Q: What does HSE06 give for Zr₅Si in No. 65 (using the Ta₅Si cell parameters)?
A: The density of states within about 0.2 eV of the Fermi energy is 0.924 states/eV per atom.

Task: estimate the LDA result for InGaAsSb in No. 160.
Answer: density of states within about 0.2 eV of the Fermi energy 0.114 states/eV per atom

Q: What does r2SCAN+D3(BJ) give for TiPt₂S₂Se₄ in No. 156?
A: The density of states within about 0.2 eV of the Fermi energy is 0.211 states/eV per atom.

Task: estimate the r2SCAN result for In₃IrAu₂ in No. 123 (using the Mg₃IrAu₂ cell parameters).
Answer: density of states within about 0.2 eV of the Fermi energy 0.378 states/eV per atom

Task: estimate the WC result for Y₃Rh₂Ag in No. 123 (remark: doubtful).
Answer: density of states within about 0.2 eV of the Fermi energy 0.723 states/eV per atom

Q: What does OFR2 give for Sr2Ni3P4 in P-4m2?
A: The density of states within about 0.2 eV of the Fermi energy is 0.519 states/eV per atom.

Task: estimate the r2SCAN+rVV10 result for quaternary Heusler MnCoNiAl.
Answer: density of states within about 0.2 eV of the Fermi energy 0.201 states/eV per atom, mean Fermi velocity ⟨v_F⟩ 8.046 10⁵ m/s, spin polarization ratio near the Fermi energy 97.30 % and maximum local spin moment 3.410 μ_B

Q: What does PBEsol give for In₃PTe₂ in No. 139?
A: The density of states within about 0.2 eV of the Fermi energy is 0.272 states/eV per atom.

Q: What does PBEsol+SOC give for Sr₂Cu₂SiGe in No. 187?
A: The density of states within about 0.2 eV of the Fermi energy is 0.747 states/eV per atom.

Task: estimate the r2SCAN result for V2AlC in R-3m.
Answer: density of states within about 0.2 eV of the Fermi energy 0.859 states/eV per atom, mean Fermi velocity ⟨v_F⟩ 2.480 10⁵ m/s, orientationally averaged unscreened plasma frequency 3.950 eV, ħω_p,ab 3.987 eV, c-axis unscreened plasma energy 3.876 eV and ρ_0λ averaged over transport directions 9.553 10⁻¹⁶ Ω m²

Task: estimate the BEEF-vdW result for Cu2In in R3m (remark: doubtful).
Answer: density of states within about 0.2 eV of the Fermi energy 0.370 states/eV per atom and mean Fermi velocity ⟨v_F⟩ 8.876 10⁵ m/s

Task: estimate the LDA result for BaCaCu₂P₂ in No. 164.
Answer: density of states within about 0.2 eV of the Fermi energy 0.180 states/eV per atom

Q: What does LDA give for AgAuIn₂Bi₂ in No. 22?
A: The density of states within about 0.2 eV of the Fermi energy is 0.396 states/eV per atom.

Q: What does PBEsol give for Hf₄PtCu in No. 123?
A: The density of states within about 0.2 eV of the Fermi energy is 0.586 states/eV per atom, the Voigt–Reuss–Hill shear modulus is 57.96 GPa, the isotropic Young's modulus in the Voigt–Reuss–Hill (VRH) scheme is 153.5 GPa, the C11 is 228.3 GPa, the C12 is 90.21 GPa and the C13 is 125.8 GPa.

Q: What does HSE06 give for Mn₃Ga₂Al in No. 65 (shear strain of +4.5% between the [010] and [001] directions)?
A: The density of states within about 0.2 eV of the Fermi energy is 0.349 states/eV per atom, the spin polarization ratio near the Fermi energy is -19.56 % and the maximum local spin moment is 4.266 μ_B.

Q: What does PBEsol give for CaCu₂Al in No. 194?
A: The density of states within about 0.2 eV of the Fermi energy is 0.462 states/eV per atom, the Voigt–Reuss–Hill shear modulus is 32.50 GPa, the isotropic Young's modulus in the Voigt–Reuss–Hill (VRH) scheme is 82.49 GPa, the C11 is 155.6 GPa, the C12 is 56.94 GPa and the C13 is 20.58 GPa.

Q: What does PBEsol give for TiV₂Mo in No. 216?
A: The density of states within about 0.2 eV of the Fermi energy is 1.764 states/eV per atom, the mean Fermi velocity ⟨v_F⟩ is 3.618 10⁵ m/s, the orientationally averaged unscreened plasma frequency is 7.460 eV and the ρ_0λ averaged over transport directions is 3.880 10⁻¹⁶ Ω m².

Task: estimate the r2SCAN+SOC result for HfCuIn in No. 71.
Answer: density of states within about 0.2 eV of the Fermi energy 0.675 states/eV per atom

Q: What does HSE12s give for Ca2AgCd in Fm-3m (on the lattice of Ca2AgIn)?
A: The density of states within about 0.2 eV of the Fermi energy is 0.809 states/eV per atom and the mean Fermi velocity ⟨v_F⟩ is 6.367 10⁵ m/s.

Task: estimate the r2SCAN result for Rb₂Cd₂H₄ClF in No. 139.
Answer: density of states within about 0.2 eV of the Fermi energy 0.055 states/eV per atom

Task: estimate the OFR2 result for NiAs-type scandium monotelluride in No. 194 (under biaxial strain of +2% in the (112̄0) plane).
Answer: density of states within about 0.2 eV of the Fermi energy 0.824 states/eV per atom, mean Fermi velocity ⟨v_F⟩ 3.001 10⁵ m/s, E(ε) − E(0) 7.320 meV/atom and half-trace of the in-plane stress tensor (compression negative) 2.420 GPa

Task: estimate the HSE12s result for Pt₃Ag₂Cu in No. 164 (uniaxially strained by +2% along [112̄0]).
Answer: density of states within about 0.2 eV of the Fermi energy 0.310 states/eV per atom, E(ε) − E(0) 3.881 meV/atom and axial stress under uniaxial loading (tensile positive) 4.155 GPa

Task: estimate the HSE12s result for Ge₂SSe₂Te in No. 156.
Answer: density of states within about 0.2 eV of the Fermi energy 0.368 states/eV per atom

Task: estimate the OFR2 result for V₅Mo in No. 164.
Answer: density of states within about 0.2 eV of the Fermi energy 1.449 states/eV per atom